r²SCAN+rVV10//rev-vdW-DF2 run on reaction MoHCp(CO)3(g) → Mo(s) + 5/2 C2H2(g) + 3 CO(g) + 1/2 H2(g) (remark: this method missed its lab check, putting depositions too far uphill) finished: electronic reaction energy = 8.58 eV, reaction free energy with each gas at 1 bar (200 °C) = 4.53 eV, reaction free energy with each gas at 1 bar (300 °C) = 3.77 eV, reaction free energy with each gas at 1 bar (400 °C) = 3.01 eV
rev-vdW-DF2 run on reaction Ru(cod)(CO)3(g) + 11 O2(g) → Ru(s) + 8 CO2(g) + 3 CO(g) + 6 H2O(g), cod: 1,5-cyclooctadiene (remark: this method missed its lab check, putting depositions too far uphill) finished: electronic reaction energy = -43.11 eV, reaction free energy with each gas at 1 bar (200 °C) = -46.47 eV, reaction free energy with each gas at 1 bar (300 °C) = -47.18 eV, reaction free energy with each gas at 1 bar (400 °C) = -47.89 eV
r²SCAN+rVV10//rev-vdW-DF2 run on the reaction Rh(C2H4)2(acac)(g) + 7 O2(g) → Rh(s) + 7 CO2(g) + 2 CO(g) + 15/2 H2(g), acac: acetylacetonate (remark: this method missed its lab check, putting depositions too far uphill) finished: electronic reaction energy = -23.51 eV, reaction free energy with each gas at 1 bar (200 °C) = -29.79 eV, reaction free energy with each gas at 1 bar (300 °C) = -30.82 eV, reaction free energy with each gas at 1 bar (400 °C) = -31.87 eV